TiRuO4 (P21/c), +2% biaxial strain in the (010) plane / DFT (PBE) / a: 4.999 angstrom / lattice parameter b: 4.792 angstrom / unit-cell parameter c: 5.021 angstrom / mass density: 5.882 g/cc / mean nearest-neighbor separation: 1.987 angstrom / minimum first-shell distance around O: 1.987 angstrom
K₂ClBr (C2/m, no. 12) / DFT (PBEsol) / a: 15.00 angstrom / lattice parameter b: 4.524 angstrom / unit-cell parameter c: 7.854 angstrom / mass density: 2.449 g/cc / mean nearest-neighbor separation: 3.171 angstrom / conventional unit-cell parameter β: 100.1 deg
TiNbN2 (I41/amd) / DFT (PBE) / a: 4.341 angstrom / unit-cell parameter c: 8.678 angstrom / mass density: 6.856 g/cc / mean nearest-neighbor separation: 2.138 angstrom
GeSe, ultrathin sheet / DFT (PBEsol) / a: 3.944 angstrom / lattice parameter b: 4.044 angstrom / mean nearest-neighbor separation: 2.504 angstrom / height difference Δz between the highest and lowest atoms: 2.650 angstrom / minimum first-shell distance around Ge: 2.504 angstrom / longest Ge–X distance (X = first-shell neighbor): 2.673 angstrom
MnAu2 (I4/mmm) / DFT (PBEsol) / a: 3.345 angstrom / mass density: 15.32 g/cc / mean nearest-neighbor separation: 2.746 angstrom / minimum first-shell distance around Mn: 2.746 angstrom; vs experiment: a = 3.37 Å (MoSi2 type), density = 15.33 g/cm³ (body-centred tetragonal, powder, Debye-Scherrer X-ray diffraction)
InBNSb (Cm), at 1.5 GPa / PBE+D3(BJ) / a: 4.428 angstrom / lattice parameter b: 5.598 angstrom / unit-cell parameter c: 5.966 angstrom / mass density: 6.239 g/cc / mean nearest-neighbor separation: 1.793 angstrom / minimum first-shell distance around In: 2.271 angstrom
PrCr₂B₂ (Fddd, no. 70) / DFT (PBE) / a: 6.494 angstrom / lattice parameter b: 9.335 angstrom / unit-cell parameter c: 9.364 angstrom
SiO₂ (Ama2, no. 40), +2% biaxial strain in the (100) plane / DFT (PBEsol) / a: 8.345 angstrom / lattice parameter b: 9.037 angstrom / unit-cell parameter c: 5.129 angstrom / mass density: 2.064 g/cc / mean nearest-neighbor separation: 1.619 angstrom / minimum first-shell distance around Si: 1.618 angstrom; vs experiment: unstrained SiO2 (amorphous, fused quartz fiber): density = 2.2 g/cm³